RPBE ΔSCF on r2SCAN+rVV10 geometries gives a surface Ti atom (bonded to 5 N, and to C of the adsorbate; 0.1 Å below the adsorbate-free surface's top heavy atom) beside intact adsorbed MgCp2 on clean TiN(100) surface (adsorbed at an areal density of 0.86/nm²) (remark: its lab check passed, but had no case like this; partly dissociated, with a bond stretched by over 18%; its calibration, in a metal, may not carry over) a core-level Ti 2p3/2 binding energy (from the Fermi level, calibrated to one measured line) of 454.85 eV.
r2SCAN ΔSCF on r2SCAN+rVV10 geometries gives a surface Ti atom (bonded to 6 Si, and to N, O and C of the adsorbate; level with the adsorbate-free surface's top heavy atom) beside reacted Co(CO)3(NO) (split into C3CoO3 (on Si and Ti), N (on Si and Ti) and O (on Si and Ti)) on bare TiSi2 (001) substrate (C54 phase) (adsorbed at an areal density of 0.64/nm²) (remark: its lab check passed, but had no case like this; the thin slab distorts; the surface is metastable, as it has a lower form; its calibration, in a metal, may not carry over; other products may be lower) a core-level Ti 2p3/2 binding energy (from the Fermi level, calibrated to one measured line) of 454.08 eV.